Computed values

formula	space group	case	method	remark	result
InGaZnO4	P2/m	Al_Zn defect, Ga and Zn ordered in rows, charge +1, atom: O with 2 Ga at 1.91 Å, 1 Zn at 2.02 Å and 1 Al at 2.24 Å, 2.2 Å from the defect	HSE06 ΔSCF on r2SCAN geometries	such values missed their lab check	O 1s core-level shift relative to the same site in the perfect crystal 0.82 eV; ΔEB(O 1s) relative to the perfect-crystal O site average 1.09 eV
dried amorphous SiO2, with strained, exposed Si and 1.4 free OH per nm²	-	O atom (bonded to O and Si of the surface) of adsorbed atomic O, coverage 0.69 per nm²	PBEsol ΔSCF on r2SCAN+rVV10 geometries	not checked against measurements; one small patch, and a learned potential made the glass; the surface is metastable, as it has a lower form; a bond of the surface opens; less sure, as electrons probably drifted into a level that the hole pulls down	O 1s binding energy shift relative to O bonded to 2 H in gas-phase H2O -0.46 eV
a-InGaZnO (In:Ga:Zn = 2:1:2)	-	O atom (neighbours Ga at 1.86 Å (which has 5 O), Zn at 1.96 Å (4 O), In at 2.02 Å (5 O); 2.5 Å from the defect) at interstitial H (charge -1; as H on metal; nearest metals Zn at 1.7 Å, Zn at 1.7 Å, In at 2.7 Å, In at 3.2 Å and Zn at 3.4 Å)	HSE06 ΔSCF on r2SCAN geometries	not checked against measurements; a learned potential made the glass; usually not the lowest form at this charge; without the cell's charged background, about 0.2 eV higher per unit of positive charge	O 1s core-level binding energy shift relative to the O average in the defect-free film -0.85 eV
a-InGaZnO (In:Ga:Zn = 10:1:1)	-	O atom (neighbours Zn at 1.91 Å (which has 4 O), In at 2.04 Å (5 O), In at 2.10 Å (5 O); 3.45 Å from the defect) at an O vacancy holding one H (charge -1; as H on metal; the missing O was bonded to 2 In and 1 Ga; nearest metals Ga at 2.0 Å, In at 2.7 Å, In at 3.0 Å, In at 3.1 Å and In at 3.4 Å)	HSE06 ΔSCF on r2SCAN geometries	not checked against measurements; a learned potential made the glass; it may ionize in a larger cell; metals trap two of the electrons, and in HSE06 such forms are almost never as stable as charge +1; includes a lasting rearrangement of the glass; without the cell's charged background, about 0.2 eV higher per unit of positive charge	O 1s core-level binding energy shift relative to the O average in the defect-free film -0.37 eV
amorphous In-Ga-Zn oxide (In:Ga:Zn = 1:3:2)	-	O atom (neighbours Ga at 1.86 Å (which has 4 O), Ga at 1.99 Å (4 O), Zn at 2.00 Å (4 O), In at 2.38 Å (5 O); 2.38 Å from the defect) at an O vacancy holding one H (charge +1; as H on metal; the missing O was bonded to 2 In and 1 Ga; nearest metals Ga at 1.8 Å, In at 2.1 Å, In at 2.2 Å, Ga at 3.1 Å and Ga at 3.2 Å)	r2SCAN ΔSCF	not checked against measurements; a learned potential made the glass; without the cell's charged background, about 0.2 eV higher per unit of positive charge	O 1s core-level binding energy shift relative to the O average in the defect-free film 0.55 eV
amorphous In-Zn oxide (In:Zn = 5:1)	-	O atom (neighbours In at 2.12 Å (which has 4 O), In at 2.14 Å (5 O), In at 2.29 Å (6 O), In at 2.36 Å (6 O); 2.42 Å from the defect) at an O vacancy holding two H (charge 0; as two H on metals; the missing O was bonded to 3 In; nearest metals In at 2.0 Å, In at 2.1 Å, In at 2.3 Å, In at 2.8 Å and In at 3.3 Å)	LAK ΔSCF on r2SCAN geometries	not checked against measurements; a learned potential made the glass	O 1s core-level binding energy shift relative to the O average in the defect-free film 0.28 eV
amorphous Ga2O3	-	O atom (neighbours Ga at 1.86 Å (which has 5 O), Ga at 1.87 Å (4 O), Ga at 1.90 Å (4 O); 2.38 Å from the defect) at an O vacancy holding one H (charge +1; as H on metal; the missing O was bonded to 4 Ga; nearest metals Ga at 1.8 Å, Ga at 2.1 Å, Ga at 2.2 Å, Ga at 2.3 Å and Ga at 3.4 Å)	LAK ΔSCF on r2SCAN geometries	not checked against measurements; a learned potential made the glass; without the cell's charged background, about 0.2 eV higher per unit of positive charge	O 1s core-level binding energy shift relative to the O average in the defect-free film 0.67 eV
bare α-Al2O3(0001)	-	O atom (bonded to H and C; donating an H bond to O) of intact adsorbed hexafluoroacetylacetone (enol), coverage 0.73 per nm²	PBEsol ΔSCF on r2SCAN+rVV10 geometries	not checked against measurements; at best metastable, as a reacted form is lower; a bond of the surface opens	core-level O 1s binding-energy shift (relative to O bonded to H and C in gaseous Hhfac) -1.71 eV
SiO2 on Si(110)	-	O atom (bonded to 2 Si at 1.61 to 1.67 Å with an angle of 137°; 3.3 Å from the defect's centre; 0.4 Å into the amorphous SiO2 from the interface) at a Si dangling bond (backed by three Si, a centre of the Pb family) (charge -1; 0.6 Å into the Si from the interface) in a stack	r2SCAN ΔSCF on HSE06 geometries	atoms' shifts narrowly missed their lab check; one small model of the interface	XPS binding-energy shift of O 1s from the same atom's defect-free value -0.56 eV
all-amorphous HfO2-on-SiO2 stack	-	O atom (bonded to 4 Hf at 2.17 to 2.27 Å; 2.0 Å into the amorphous HfO2 from the interface) in a stack	PBEsol ΔSCF on HSE06 geometries	atoms' shifts narrowly missed their lab check; one small model of the interface	O 1s core-electron binding energy shift (ΔCEBE), with the a-HfO2 interior average set to zero 0.61 eV; O 1s BE shift due to initial-state effects, relative to the average BE inside the a-HfO2 layer 0.59 eV; core-hole screening contribution to the O 1s shift with respect to the average line in the interior of the amorphous HfO2 0.02 eV
a-InGaZnO (In:Ga:Zn = 1:3:6)	-	O atom (neighbours Zn at 1.82 Å (which has 4 O), Zn at 1.89 Å (4 O), Zn at 1.91 Å (4 O); 2.63 Å from the defect) at an O vacancy (charge +2; the missing O was bonded to 1 Ga and 2 Zn; nearest metals Zn at 1.9 Å, Ga at 2.4 Å, Zn at 2.5 Å, Ga at 2.8 Å and Zn at 3.6 Å)	HSE06 ΔSCF on r2SCAN geometries	not checked against measurements; a learned potential made the glass; without the cell's charged background, about 0.2 eV higher per unit of positive charge	O 1s core-level binding energy shift relative to the O average in the defect-free film -0.92 eV
amorphous In-Ga-Zn oxide (In:Ga:Zn = 2:1:3)	-	O atom (neighbours Zn at 1.94 Å (which has 4 O), Zn at 1.99 Å (4 O), In at 2.10 Å (6 O), In at 2.25 Å (5 O); 2.75 Å from the defect) at an O vacancy holding one H (charge -1; as H on metal; the missing O was bonded to 2 In and 1 Zn; nearest metals Zn at 1.8 Å, In at 2.1 Å, In at 2.3 Å, In at 3.3 Å and In at 3.4 Å)	HSE06 ΔSCF on r2SCAN geometries	not checked against measurements; a learned potential made the glass; metals trap two of the electrons, and in HSE06 such forms are almost never as stable as charge +1; includes a lasting rearrangement of the glass; without the cell's charged background, about 0.2 eV higher per unit of positive charge	O 1s core-level binding energy shift relative to the O average in the defect-free film 0.11 eV